zinc-blende GaAs (space group F-43m), Ga on As's site next to N on As's site, charge 0, spin 1, about Cs symmetry, nucleus: As with 4 Ga at 2.45 to 2.47 Å, 4.02 Å from the atom with the most spin, mean of 2 alike, the lower in isotropic coupling's size of 2 such / DD-PBE0 on HSE06 geometries (remark: the ground state is unsure; the isotropic part lacks core polarization) / isotropic ⁷⁵As hyperfine coupling a: 19.7 MHz / axial ⁷⁵As hyperfine coupling b (A∥ = a + 2b): 7.54 MHz